First-principles data

Formula	Space group	Theory	Absorption cross section per unit volume of a small sphere in water from 400 to 700 nm [μm²/μm³]	Absorption cross section per unit volume of a small sphere in water from 700 to 1350 nm [μm²/μm³]
tetragonal Rh₅WSc₂B₂	#127	r2SCAN	10	5.3
orthorhombic ZnPd₅Sc₂	#55	r2SCAN	10	3.0
tetragonal Zr₂SiAsSe₂	#115	r2SCAN+rVV10	11	6.2
tetragonal InPd₂Zr₂	#127	r2SCAN	14	4.6
tetragonal In₃CuMg₄	#123	r2SCAN	8.1	1.6
cubic SnAu₂Sc	#225	r2SCAN	20	3.6
hexagonal ZrSbH	#187	r2SCAN	12	2.0
rhombohedral InRu₄Zr₃	#166	r2SCAN	8.4	4.2
Ti4Rh5Al	P4/mmm	r2SCAN	12	5.1
rhombohedral AlPt₄Mg₂Y	#166	r2SCAN	24	3.5
monoclinic IrPdSe₄	#10	r2SCAN+rVV10	17	4.5
orthorhombic CuNi₃Ge₂	#74	r2SCAN	20	6.8